First-principles data

Sr3Zn2Ga3 (Cmcm); DFT-r2SCAN; electron occupation of the 3d subshell per zinc atom 10; zinc 3d band centre (filled states only, Fermi level at zero) -7.26 eV; electron occupation of the 4s subshell per gallium atom 1.5; gallium 4s band centre (filled states only, Fermi level at zero) -5.96 eV; electron occupation of the 4p subshell per gallium atom 3.1; gallium 4p band centre (filled states only, Fermi level at zero) -1.59 eV
Eu2BN2I (P21/m); DFT-r2SCAN; m_h* (∥ b) 22 m_e; m_h* (8° from a) 40 m_e
LiPuO2(AsO4) (P-1); DFT-r2SCAN; computed energy band gap 1.52 eV
Cu4AlSi (Cmcm); DFT-r2SCAN; first-neighbor distance r(Cu–Cu) 2.46 Å; shortest Cu–Al distance 2.47 Å; shortest Cu–Si distance 2.48 Å